DFT results

Task: estimate the r²SCAN-D4/SMD//B3LYP-D4 result for Ge–Si oxidation by H2O2(aq) in SiGe modeled as the Ge(SiH3)(OH)2-SiH3 cluster (1 M etchant, +6 explicit H2O, multi-step oxidation) (remark: this method missed its lab check; ωB97M-V's barriers for Ge and SiGe are far above those from measured etch rates).
Answer: Gibbs energy of activation at 25 °C taken as the largest increase from the reactants or any preceding minimum 62.4 kJ/mol and common logarithm of the transition-state theory (TST) rate per bond per second in 1 molar etchant at 25 °C 1.9

Task: estimate the LAK on r²SCAN geometries result for an O atom (bonded to 2 In and 1 Zn at 1.90 to 2.17 Å) in non-crystalline In-Zn oxide of metal composition In:Zn = 1:2 (defect-free, melt-quenched sample 2) (remark: such values missed their lab check; a learned potential made the glass).
Answer: electric quadrupole coupling constant C_Q of the O-17 nucleus 4.23 MHz

Task: estimate the RPBE//rev-vdW-DF2 result for the Pd2Si (10-10) surface [P-62m, hexagonal] (outer planes as cut: Si/Pd/Pd2Si/Pd at depths of 0.0/0.4/1.9/3.4 Å) (remark: not checked against measurements).
Answer: work function 4.45 eV
In experiments on Pd2Si (P-62m), the work function is 5.1 eV (approximate mid-value of reported values).

Task: estimate the DD-PBE0 on HSE06 geometries result for germanium substituting for silicon adjacent to an interstitial hydrogen atom (Ge_Si–H_i) in β-Si3N4 [P6_3/m, hexagonal] (charge 0, spin 1/2, about Cs symmetry, nucleus: Si with 4 N at 1.71 to 1.74 Å, 2.91 Å from the atom with the most spin, mean of 2 alike) (remark: this charge is never the stable one; the isotropic part lacks core polarization).
Answer: ²⁹Si isotropic hyperfine coupling constant 4.80 MHz and ²⁹Si anisotropic hyperfine parameter b (with A∥ = a + 2b) -0.47 MHz

Task: estimate the scalar-relativistic MP2 result for an isolated neutral V–Lu atom pair (lowest electronic state obtained, classical binary collision, repulsive part of the potential only, energy in the centre-of-mass frame) (remark: not checked against measurements; less sure, as one determinant describes the pair poorly; far from CCSD(T), as second order isn't enough).
Answer: elastic momentum-transfer cross section Qm at 100 eV 3.81 Å², elastic momentum-transfer cross section Qm at 300 eV 2.49 Å², elastic momentum-transfer cross section Qm at 1000 eV 1.45 Å² and elastic momentum-transfer cross section Qm at 3000 eV 0.783 Å²

Q: What does optB88-vdW//rev-vdW-DF2 give for the dissociation of adsorbed BH2F into adsorbed BHF and H on Mo(321) (remark: not checked against measurements)?
A: The reaction energy for separately adsorbed reactants and products is -0.49 eV.

Task: estimate the transition-state theory on CCSD(T)//PBE0-D3(BJ) result for the gas-phase reaction SiHMe3 + HF → SiMe3F + H2 (remark: not checked against measurements; the barrier from the reactants' complex may be much higher).
Answer: log10 of the pseudo-first-order rate constant in s⁻¹ at 100 Pa of co-reactant and 200 °C -10.9, log10 of the pseudo-first-order rate constant in s⁻¹ at 100 Pa of co-reactant and 300 °C -8.5 and log10 of the pseudo-first-order rate constant in s⁻¹ at 100 Pa of co-reactant and 400 °C -6.7

Q: What does r²SCAN+rVV10 with spin–orbit coupling give for interstitial Si inside the layer in free-standing monolayer 2H-MoTe2 (remark: such values missed their lab check)?
A: The ε(0/+1) − Ev is -0.31 eV, the Ec − ε(0/+1) is 1.35 eV, the charge-state transition energy E(+1/0) on the absolute vacuum scale is -5.25 eV, the ε(-1/0) − Ev is 1.29 eV, the Ec − ε(-1/0) is -0.25 eV and the charge-state transition energy E(0/-1) on the absolute vacuum scale is -3.66 eV.